Simulation summary

AuAgIn intermetallic (space group No. 129), (100) surface plane, 8.9 Å thin film
functional: HSE06
remark: doubtful
vacuum work function: 4.21 eV

AgCu₃In intermetallic (space group No. 2), (001) surface plane, 6.1 Å thin film
functional: HSEsol
vacuum work function: 4.09 eV

Fe₂PtAu intermetallic (space group No. 123), (110) surface plane, 7.6 Å thin film
functional: rMS-RPBEl
vacuum work function: 4.78 eV

In2PAs (space group P4/mmm), (110) surface, 8.3 Å film
functional: HSE06
vacuum work function: 4.87 eV

In₄SbSe₃ (100) (space group No. 139), 5.9 Å thin film
functional: HSE06
remark: doubtful
vacuum work function: 4.39 eV

Rh₂InSn intermetallic, (100) slab, t_film ≈ 9 Å, surface ∥ parent {110}_cubic, outermost In → Ga
functional: vdW-DF3-opt1
vacuum work function: 4.83 eV

V₃Au₂ intermetallic (space group No. 139), (110) surface plane, 8.6 Å thin film
functional: PBEsol
vacuum work function: 4.77 eV

V₈Sn intermetallic, (101) slab, t_film ≈ 12 Å, surface ∥ parent {310}_cubic, outermost Sn → Si
functional: PBEsol
vacuum work function: 3.69 eV

TaSiC2 (space group Cm), (010) surface, 4.9 Å film
functional: SOGGA
vacuum work function: 4.51 eV

copper indium antimonide Cu₂In₂Sb (space group No. 12), (100) surface plane, 4.3 Å thin film
functional: HSE06
vacuum work function: 4.58 eV

Ca₂NiCu intermetallic (space group No. 160), (112̄0) surface plane, 6.1 Å thin film
functional: PBEsol
vacuum work function: 3.36 eV

titanium niobium nitride Ti₂Nb₃N₅ (space group No. 12), (001) surface plane, 9.7 Å thin film
functional: r2SCAN+D3(BJ)-ATM
vacuum work function: 3.15 eV